crystal, system, theory, remark, ¹⁷O C_Q [MHz]
melt-quenched amorphous InGaZnO4 (quench rate 270 K/ps), "O atom (bonded to 1 In, 1 Ga and 1 Zn; 3.13 Å from the defect) at an O vacancy (charge +2; the missing O was bonded to 2 Ga and 1 Zn; nearest metals Ga at 2.1 Å, Ga at 2.7 Å, Zn at 2.7 Å, Ga at 3.4 Å and Zn at 3.9 Å)", LAK on r²SCAN geometries, such values missed their lab check; a learned potential made the glass, 4.21